Simulation summary

## NbO2(ClO2) in P21/m
r2SCAN+rVV10 results
mass density: 3.68 g/cm³
formation energy with respect to competing phases: 177 meV per atom
atomisation energy per atom: 4.83 eV/atom

## LiTlS2 in I4/mcm
DFT (r2SCAN) results
mass density: 5.25 g/cm³
atomisation energy per atom: 2.94 eV/atom

## antimony tritelluride in P-3m1
optB86b-vdW results
mass density: 6.23 g/cm³
formation energy with respect to competing phases: 11 meV per atom
experiment: Sb2Te3 (trigonal, R-3m): density 6.47 g/cm³

## Al3AsSe2S in Amm2
r2SCAN+rVV10 results
mass density: 3.48 g/cm³
formation energy with respect to competing phases: 17 meV per atom
atomisation energy per atom: 4.18 eV/atom

## K2AuP in Cmcm
r2SCAN+rVV10 results
mass density: 4.67 g/cm³
formation energy with respect to competing phases: -63 meV per atom
atomisation energy per atom: 2.88 eV/atom

## Cu5Zn4Ga in P4/nmm
DFT (r2SCAN) results
mass density: 8.59 g/cm³
formation energy with respect to competing phases: 15 meV per atom
atomisation energy per atom: 2.93 eV/atom
electronic DOS g(EF): 0.21 per eV per atom

## AlC2N3Te in Pmmn
r2SCAN+rVV10 results
mass density: 2.76 g/cm³
formation energy with respect to competing phases: 452 meV per atom
atomisation energy per atom: 5.19 eV/atom

## SrMg4Sb in Cmcm
DFT-PBEsol results
mass density: 3.28 g/cm³
electronic DOS g(EF): 0.43 per eV per atom